* As-terminated In0.5Ga0.5As(001)/Al2O3 heterostructure, Al atom (bonded to 4 O at 1.72 to 1.88 Å; 1.8 Å into the amorphous Al2O3 from the interface) in a stack: HSE06 (remark: one small model of the interface; the alloy is an ordered stand-in) IAO partial charge on Al in the ground state 1.30 e